DFT results

N (C2/m), at p = 0.5 GPa / rev-vdW-DF2 / electron band mass 1.84 m₀